Formula  Space group  System  Method  Remark  Q at fixed vacancy concentration [eV]
HfN  Fm-3m  Mn migration by the vacancy mechanism, on N's site, paired with a vacancy of N  optB86b-vdW on r2SCAN geometries  the same calculation in r2SCAN missed its lab check  2.36